Calculated properties

GGA-PBEsol gives a film, in (110) orientation, of Hf$_{5}$In$_{3}$ (around 11 Å thick, {100} surface in the parent cubic setting, substitutional Ga on the outermost In sites) a work function of 3.87 eV.
r²SCAN gives the (11-20) surface plane of rhombohedral La$_{2}$CoSi in R3m (thickness t = 10.1 Å) a work function of 2.89 eV.
GGA-PBEsol gives the (0 0 1) surface plane of monoclinic CoRuP$_{2}$ in P2$_{1}$/m (thickness t = 17.3 Å) a work function of 5.20 eV.
r²SCAN gives the (1 1 0) surface plane of rock-salt americium phosphide (thickness t = 11.9 Å) a work function of 3.38 eV.
GGA-PBEsol gives the (1 1 0) surface plane of orthorhombic Ti$_{3}$FeN in Cmcm (thickness t = 8.6 Å) a work function of 3.10 eV.
r²SCAN+D3(BJ) predicts that the (1 0 0) surface plane of orthorhombic Zr$_{3}$GeO in Cmcm (thickness t = 5.3 Å) has a work function of 3.29 eV.
r²SCAN predicts that the (0 1 0) surface plane of monoclinic tungsten diarsenide in C2/m (thickness t = 4.9 Å) has a work function of 4.88 eV.
r²SCAN+rVV10 gives the (10-11) surface plane of trigonal HfCo$_{2}$P$_{2}$ in P-3m1 (thickness t = 13.9 Å) a work function of 4.43 eV.
HSE predicts that the (1 1 0) surface plane of cubic BaMg$_{3}$ in Fm-3m (thickness t = 5.5 Å) has a work function of 2.53 eV.
HSE predicts that a film, in (100) orientation, of MgY$_{4}$In$_{3}$ (around 10 Å thick, {110} surface in the parent cubic setting, substitutional Hg on the outermost In sites) has a work function of 3.58 eV.
PBEsol+SOC predicts that the (1 0 0) surface plane of tetragonal uranium nitride chloride in P4/nmm (thickness t = 15.3 Å) (remark: doubtful) has a work function of 3.14 eV.
r²SCAN gives the (1 1 0) surface plane of monoclinic La$_{8}$AgCu$_{2}$ in C2/m (thickness t = 14.9 Å) a work function of 2.65 eV.
GGA-PBEsol gives the (100) surface of YGe3 in Cmcm (8.0 Å film) a work function of 4.28 eV.
DFT-LDA predicts that the (1 1 0) surface plane of cubic MgZrIrIn in F-43m (thickness t = 9.3 Å) has a work function of 3.54 eV.
DFT-LDA gives the (11-20) surface plane of trigonal CsFeGaF$_{6}$ in P312 (thickness t = 8.1 Å) a work function of 3.84 eV.
TM predicts that a film, in (0001) orientation, of Ag$_{3}$Cu (about 9 Å thick, with gold in place of the outermost silver) (remark: doubtful) has a work function of 4.87 eV.
r²SCAN predicts that the (1 1 1) surface plane of cubic platinum(II,IV) oxide in Pm-3n (thickness t = 6.4 Å) has a work function of 5.60 eV.
r²SCAN+SOC predicts that the (1 0 1) surface plane of tetragonal Sc$_{5}$IrPt$_{4}$ in P4/mmm (thickness t = 12.8 Å) has a work function of 3.64 eV.
HSE predicts that the (1 1 0) surface plane of monoclinic La$_{2}$PdIn$_{2}$ in C2/m (thickness t = 11.2 Å) has a work function of 2.90 eV.
HSE predicts that the (10-10) surface plane of hexagonal Hf$_{6}$PdGa$_{2}$ in P-62m (thickness t = 20.2 Å) has a work function of 4.12 eV.
GGA-PBEsol predicts that the (1 1 0) surface plane of tetragonal BaYIn$_{2}$ in P4/mmm (thickness t = 5.5 Å) has a work function of 2.94 eV.
r²SCAN predicts that the (0 1 0) surface plane of orthorhombic TiCoP in Pnma (thickness t = 5.3 Å) has a work function of 4.34 eV.
HISS gives the (0 1 0) surface plane of orthorhombic WSi$_{2}$C$_{3}$ in Imm2 (thickness t = 14.3 Å) a work function of 5.48 eV.
r²SCAN predicts that the (1 1 0) surface plane of tetragonal Mg$_{5}$AgSn$_{4}$ in P4/mmm (thickness t = 4.7 Å) has a work function of 4.06 eV.
mBEEF predicts that the (0 0 1) surface plane of tetragonal CaCo$_{4}$Sn$_{6}$ in I-42m (thickness t = 9.3 Å) has a work function of 4.79 eV.
DFT-LDA predicts that the (11-20) surface plane of hexagonal IrCo$_{2}$Ni in P-6m2 (thickness t = 3.9 Å) has a work function of 4.72 eV.
r²SCAN predicts that S$_{Sb}^{0}$ (site 3 of 4) in a sheet of Sb$_{4}$STe$_{5}$ (20-atom host supercell) (remark: doubtful) has a work function of 5.13 eV.
DFT-LDA predicts that Ge$_{Te}^{0}$ in a sheet of germanium telluride (36-atom host supercell) has a work function of 4.75 eV.
GGA-PBEsol predicts that the (1 0 0) surface plane of tetragonal LaRhGeO in P4/nmm (thickness t = 4.1 Å) (remark: doubtful) has a work function of 4.25 eV.
r²SCAN predicts that the (1 1 0) surface plane of tetragonal WMoGe$_{2}$Si$_{2}$ in P4/mmm (thickness t = 9.2 Å) has a work function of 4.30 eV.
r²SCAN+rVV10 predicts that the (0001) surface of Ni3Fe in P63/mmc (6.0 Å film) has a work function of 5.19 eV.
r²SCAN gives the (1 0 0) surface plane of tetragonal Zr$_{4}$Ag$_{3}$ in I4/mmm (thickness t = 6.7 Å) a work function of 3.39 eV.